Crystal, Case, Method, Remark, O K-edge absorption onset shift relative to the same atom without the defect [eV], E_centroid(with defect) − E_centroid(without defect) for the same atom's O K-edge absorption [eV]
amorphous InGaZnO4, "O atom (of a hydroxyl; neighbours Ga at 2.00 Å (which has 5 O), In at 2.28 Å (5 O); H at 0.982 Å; 0.98 Å from the defect) at interstitial H (charge +1; as a hydroxyl; nearest metals Ga at 2.4 Å, In at 2.6 Å, Ga at 2.8 Å, Ga at 2.9 Å and Zn at 3.0 Å)", r2SCAN with a full core hole, such values missed their lab check; a learned potential made the glass; includes a lasting rearrangement of the glass, 1.64, 0.58